First-principles data

fluorite cadmium fluoride (Fm-3m)
functional: r2SCAN-L
TO phonon frequency at Γ: 216 cm^-1
lab value: zone-centre TO phonon = 202 cm⁻¹ (fluorite, infrared-active F1u mode)

NaCl-type lithium bromide
functional: PET-OMat, harmonic, on a structure that the potential relaxed and DFT didn't
TO phonon frequency at Γ: 144 cm^-1
lab value: zone-centre TO phonon = 170.9 cm⁻¹ (300 K)

wurtzite zinc oxide
functional: r2SCAN+D3
remark: the highest polar mode's
TO phonon frequency at Γ: 406 cm^-1
lab value: zone-centre TO phonon = 379 cm⁻¹ (wurtzite, 298 K, A1, Raman)

pyrope (Mg3Al2Si3O12)
functional: r2SCANh
remark: the highest polar mode's
TO phonon frequency at Γ: 990 cm^-1

tetragonal silver gallium sulfide
functional: B3LYP
remark: the highest polar mode's
TO phonon frequency at Γ: 337 cm^-1

olivine-type lithium nickel phosphate
functional: revPBE
remark: the highest polar mode's
TO phonon frequency at Γ: 1059 cm^-1

chalcopyrite copper gallium sulfide (I-42d)
functional: HSE06+D3
remark: the highest polar mode's
TO phonon frequency at Γ: 385 cm^-1

B2 cesium bromide
functional: rev-vdW-DF2
TO phonon frequency at Γ: 74.2 cm^-1
lab value: zone-centre TO phonon = 73 cm⁻¹ (CsCl type, infrared reflectivity oscillator fit)

beta-lead fluoride
functional: r2SCAN+D4
TO phonon frequency at Γ: 96.9 cm^-1
lab value: zone-centre TO phonon = 106 cm⁻¹ (fluorite, 298 K)

brucite magnesium hydroxide
functional: r2SCAN+D4
remark: the highest polar mode's
TO phonon frequency at Γ: 3837 cm^-1

chalcopyrite zinc germanium phosphide
functional: HSEsol
remark: the highest polar mode's
TO phonon frequency at Γ: 411 cm^-1

tetragonal strontium molybdate
functional: r²SCAN
remark: the highest polar mode's
TO phonon frequency at Γ: 813 cm^-1

cubic zirconia (Fm-3m)
functional: revTPSS
TO phonon frequency at Γ: 252 cm^-1
lab value: zone-centre TO phonon = 354 cm⁻¹ (fluorite)

2H-tin disulfide
functional: RPBE
remark: it relaxed far from the starting structure; the highest polar mode's
TO phonon frequency at Γ: 330 cm^-1

double perovskite Ba2MgWO6 (Fm-3m)
functional: B3LYP
remark: the highest polar mode's
TO phonon frequency at Γ: 575 cm^-1

cubic boron arsenide (F-43m)
functional: revPBE+D3
TO phonon frequency at Γ: 710 cm^-1
lab value: zone-centre TO phonon = 704 cm⁻¹ (zincblende, 11B-dominated mode in natural-isotope BAs, no LO-TO splitting observed, Raman spectroscopy)

rock-salt EuTe (Fm-3m)
functional: vdW-DF-cx
TO phonon frequency at Γ: 123 cm^-1
lab value: zone-centre TO phonon = 102.3 cm⁻¹ (IR measurements)

NiO (Fm-3m)
functional: optB86b-vdW
TO phonon frequency at Γ: 358 cm^-1
lab value: zone-centre TO phonon = 401 cm⁻¹ (298 K, infrared absorption)

cubic barium fluoride
functional: revPBE+D3
TO phonon frequency at Γ: 163 cm^-1
lab value: zone-centre TO phonon = 184 cm⁻¹ (fluorite, 298 K)

galena (lead sulfide)
functional: r2SCANh
TO phonon frequency at Γ: 32.2 cm^-1
lab value: zone-centre TO phonon = 65.3 cm⁻¹ (300 K)

α-cesium chloride (Pm-3m)
functional: revPBE+D3
TO phonon frequency at Γ: 80.5 cm^-1
lab value: zone-centre TO phonon = 100.9 cm⁻¹

β-manganese sulfide
functional: rev-vdW-DF2
TO phonon frequency at Γ: 296 cm^-1

cubic silicon pyrophosphate (Pa-3)
functional: B3LYP
remark: the highest polar mode's
TO phonon frequency at Γ: 1205 cm^-1

cubic cesium silver bismuth bromide
functional: B3LYP
remark: the highest polar mode's
TO phonon frequency at Γ: 118 cm^-1

lithium hexafluorozirconate (Li2ZrF6) (P-31m)
functional: HSEsol
remark: the highest polar mode's
TO phonon frequency at Γ: 503 cm^-1

ZB indium arsenide
functional: optB88-vdW
TO phonon frequency at Γ: 201 cm^-1
lab value: zone-centre TO phonon = 27.1 meV (300 K)

perovskite potassium cobalt fluoride
functional: r²SCAN
remark: the highest polar mode's
TO phonon frequency at Γ: 438 cm^-1

NaCl-type thulium monotelluride, 4f in valence
functional: r2SCAN+U
TO phonon frequency at Γ: 107 cm^-1
lab value: zone-centre TO phonon = 115 cm⁻¹ (IR reflectivity)

Nd2Zr2O7 (Fd-3m)
functional: GGA-PBEsol
remark: the highest polar mode's
TO phonon frequency at Γ: 490 cm^-1

monoclinic gallium telluride (C2/m)
functional: r2SCAN+D4
remark: the highest polar mode's
TO phonon frequency at Γ: 277 cm^-1

zinc-blende ZnTe
functional: r2SCANh
TO phonon frequency at Γ: 177 cm^-1
lab value: zone-centre TO phonon = 177 cm⁻¹ (zincblende, bulk sample)

tungsten oxytetrachloride (WOCl4) (I4)
functional: B3LYP
remark: it relaxed far from the starting structure; the highest polar mode's
TO phonon frequency at Γ: 890 cm^-1